Within r2SCAN + dilute-defect thermodynamics, tantalum disilicide (space group P6_222) (Ta excess of 0.2 at.%) (remark: this method missed its lab check on diffusion in compounds; a lower path may exist) is found to have an Ea,eff for V_Ta-mediated diffusion along [001] at 300 °C (formation + migration) of 9.49 eV, an apparent c-axis diffusion activation energy at 300 °C, Si antisite–vacancy complex mechanism, formation plus migration of 14.54 eV, an effective Ea of diffusion by the divacancy mechanism at 300 °C, c direction, sum of formation and migration energies of 7.90 eV and a c-axis effective activation energy for diffusion mediated by Ta interstitials at 300 °C, E_f + Em of 5.86 eV.